First-principles data

Q: What does r2SCAN+rVV10 give for free-standing pristine monolayer 1T-PtSe2?
A: The in-plane lattice constant is 3.688 Å.

Q: What does B2GP-PLYP-D3(BJ)//ωB97X-D3(BJ) give for the gas-phase dissociative electron attachment e⁻ + C6H5F → C6H4F (SMILES Fc1[c]cccc1) + H⁻ (parent molecule: fluorobenzene) (remark: not checked against measurements)?
A: The thermodynamic threshold (T = 0 K) is 4.39 eV.

Task: estimate the rev-vdW-DF2 on r2SCAN+rVV10 geometries result for one H2 molecule on free-standing graphene with a divacancy (remark: r2SCAN+rVV10 missed its lab check on the few such cases measured; the molecule can also react with the sheet).
Answer: adsorption energy at the physisorption minimum (negative for binding) -0.056 eV

Q: What does optB88-vdW//rev-vdW-DF2 give for the decomposition of the HI adsorbate to H and I adatoms on mixed N/Ti-terminated TiN(100) (remark: the same calculation in rev-vdW-DF2 missed its lab check; the saddle is mainly another motion than the bond's breaking)?
A: The barrier height from the adsorbed reactant to the transition state is 0.03 eV and the E<sub>a</sub>,app (from the gas-phase reactant) is -0.40 eV.

Q: What does HSE06 ΔSCF on r2SCAN geometries give for a Vac<sub>Si</sub> center in α-quartz SiO<sub>2</sub> (space group P3<sub>2</sub>21, no. 154) (charge 0, atom: O with 2 Si at 1.59 Å, 2.5 Å from the defect) (remark: such values missed their lab check)?
A: The binding-energy shift of the O 1s photoemission peak from its position in the defect-free material is -0.25 eV.

Q: What does ωB97M-V//ωB97X-D3(BJ) give for the process SiH<sub>2</sub>I<sub>2</sub>(g) + e⁻ → SiHI<sub>2</sub>(g) + H⁺(g) + 2e⁻ (remark: not checked against measurements)?
A: The thermodynamic threshold (T = 0 K) is 17.16 eV.

Q: What does r2SCAN+rVV10 give for (Mg, Hf)-codoped w-GaN with Mg on 8.33% and Hf on 8.33% of cation sites ((0001) film at -2% biaxial strain, one quasi-random Ga40Mg4Hf4N48 cell)?
A: The mean Bader charge on Ga atoms is 1.66 e, the mean Bader charge on Mg atoms is 1.69 e, the mean Bader charge on Hf atoms is 2.32 e and the mean Bader charge on N atoms is -1.72 e.

Task: estimate the transition-state theory on r2SCAN+rVV10 (no better than guessing on published processes) result for the initial uptake of HfCl4 after the inhibitor (dimethylamino)trimethylsilane (100 Pa; a layer with a one-molecule gap in each cell wherever it stays) on Ru(0001), with a full layer of H in fcc hollows versus amorphous SiO2 with 4.1 OH per nm² (precursor at 10 Pa) (remark: this method missed its lab check on sticking probabilities; first steps on ideal surfaces, not a film's selectivity; one patch of a glass that a learned potential made; the limits are for a further step that takes 1 s or no time; the slab has a lower form; this approach missed its lab check on selectivity; uptake on SiO2 may be too high).
Answer: lower limit of log10 of the uptake rate on H-covered Ru over that on SiO2 (150 °C) -13.8, lower limit of log10 of the uptake rate on H-covered Ru over that on SiO2 (250 °C) -13.6, upper limit of log10 of the uptake rate on H-covered Ru over that on SiO2 (150 °C) -9.5 and upper limit of log10 of the uptake rate on H-covered Ru over that on SiO2 (250 °C) -7.7